First-principles data

compound & system & method & remark & result \\
\hline
reaction of SnCl$_{4}$ with HBr to form SnBrCl$_{3}$ and HCl in the gas phase & - & CCSD(T)//ωB97X-D3(BJ) & the same calculation in ωB97M-V missed its lab check on activation energies; its basis overbinds saddles with such heavy atoms, so the barrier is probably too low & activation enthalpy at 298 K (from separated reactants, singlet path) 73.7 kJ/mol \\
CH$_{2}$OH adsorbed on (CH$_{3}$)$_{3}$CN-precovered Mo(110) with 2.9 (CH$_{3}$)$_{3}$CN per nm² & A = 1.75 nm² & rev-vdW-DF2 & - & net Bader charge on the adsorbate -0.54 e; work function change on adsorption -0.16 eV; highest harmonic wavenumber of the adsorbate 3517 cm-1 \\